Calculated properties

[PBEsol ΔSCF on r2SCAN geometries] wurtzite BeO (space group P63mc), vacancy of O next to interstitial H, charge -1, atom: Be with 1 H at 1.36 Å and 3 O at 1.70 to 1.81 Å, 1.4 Å from the defect (remark: such values missed their lab check, which had only other elements): E_B(Be 1s) − E_B(Be 1s, perfect crystal) = -1.33 eV